BaCd2N2 (No. 164) was studied in HSE06, where its min. optical phonon freq. at Γ (imag. as negative) equals 85.01 cm⁻¹.

Within rVV10, Hf2PtS4Se2 (No. 156) is found to have a min. optical phonon freq. at Γ (imag. as negative) of 20.67 cm⁻¹.

Within EAM (force field), AgAlCo2 (No. 156) (+2% axial strain along [1-100] at fixed cross-section) is found to have a min. optical phonon freq. at Γ (imag. as negative) of 69.51 cm⁻¹.

Within PET-OMat-S (machine-learned potential), tetragonal silicon disulfide (No. 122) (+0.5% axial strain in the [100] direction) is found to have a min. optical phonon freq. at Γ (imag. as negative) of 107.0 cm⁻¹.

Within HSE06, B2 RhAl (Pm-3m) (+1% uniaxial strain along [110]) is found to have a min. optical phonon freq. at Γ (imag. as negative) of 271.5 cm⁻¹.

GaIr2Sc (No. 225) (ε_biax = -2% in the (110) plane) was studied in SevenNet-l3i5 (machine-learned potential), where its min. optical phonon freq. at Γ (imag. as negative) equals 105.8 cm⁻¹.

Within r2SCAN, CdHg2S3TeZn (No. 38) (sheared by +2.25% between the [010] and [001] axes) is found to have a min. optical phonon freq. at Γ (imag. as negative) of 21.28 cm⁻¹.

S2TeZn3 (No. 119) (-1.5% axial strain in the [001] direction) was studied in PBEsol, where its min. optical phonon freq. at Γ (imag. as negative) equals 61.92 cm⁻¹, its orientation-averaged phonon thermal conductivity at 300 K equals 12.16 W m⁻¹ K⁻¹, its basal-plane (⊥ c) lattice thermal conductivity at T = 300 K equals 14.00 W m⁻¹ K⁻¹ and its mean phonon thermal conductivity κ_ph at 300 K, excluding phonon-isotope scattering equals 12.82 W m⁻¹ K⁻¹.